Simulation summary

ωB97X-D3(BJ) run on transition state of the gas-phase ligand exchange SiF4 + Si(CH3)3(N(CH3)2) → SiF3N(CH3)2 + SiF(CH3)3, singlet path finished: length of the Si-F bond being cleaved = 1.90 Å, Si-F Mayer bond order (breaking bond) = 0.54, length of the Si-N bond being cleaved = 2.14 Å, Si-N Mayer bond order (breaking bond) = 0.51, r_Si–N (forming bond) = 1.80 Å, Mayer's bond order for the nascent silicon-nitrogen bond = 0.89
ωB97X-D3(BJ) run on product adduct in the gas-phase ligand-exchange reaction of SiF3CH3 with Al(CH3)3 to give SiF2(CH3)2 and Al(CH3)2F, singlet finished: scissile Si–F bond distance = 2.99 Å, Mayer bond order of the reaction's scissile Si–F bond = 0.04, scissile Al–C bond distance = 3.87 Å, Mayer bond order of the reaction's scissile Al–C bond = 0.00, d(Si–C) for the bond formed by the reaction = 1.83 Å, Mayer bond order for the silicon–carbon bond established in the course of the reaction = 1.19
B3LYP-D4/C-PCM run on transition state in the aqueous cleavage of the Si-F bond of Si(SiH3)3-F (a cluster model of silicon after a halogen's etch) by acid hydrolysis with H3O⁺, 2 further explicit waters, etchant at 1 mol/L, direct path with no adduct; at this point: Si-O forms, Si-F breaks and H transfer finished: Si–F distance to the leaving group = 2.140 Å, imaginary frequency magnitude = 170 cm^-1, length of the partially formed Si-O bond = 1.909 Å, attack angle relative to the bond to the leaving group = 177 deg
ωB97X-D3(BJ) run on product adduct in the gas-phase ligand-exchange reaction of ZrF4 with SiH2I2 to give ZrF3I and SiH2FI, singlet finished: d(Si–F) for the bond formed by the reaction = 1.64 Å, Mayer bond order for the silicon–fluorine bond established in the course of the reaction = 0.88
ωB97X-D3(BJ) run on product complex for the gas-phase protonolysis reaction SiF(OCH3)3 + CH3OH → Si(OCH3)4 + HF, singlet finished: scissile Si–F bond distance = 3.71 Å, Mayer bond order of the reaction's scissile Si–F bond = 0.00, scissile H–O bond distance = 1.62 Å, Mayer bond order of the reaction's scissile H–O bond = 0.10, d(Si–O) for the bond formed by the reaction = 1.65 Å, Mayer bond order for the silicon–oxygen bond established in the course of the reaction = 1.07
ωB97X-D3(BJ) run on transition state for the gas-phase protolysis reaction SiF2(NH2)2 + NH3 → SiF(NH2)3 + HF, singlet path finished: length of the Si-F bond being cleaved = 2.27 Å, Si-F Mayer bond order (breaking bond) = 0.31, length of the H-N bond being cleaved = 1.22 Å, H-N Mayer bond order (breaking bond) = 0.55, r_Si–N (forming bond) = 1.82 Å, Mayer's bond order for the nascent silicon-nitrogen bond = 0.89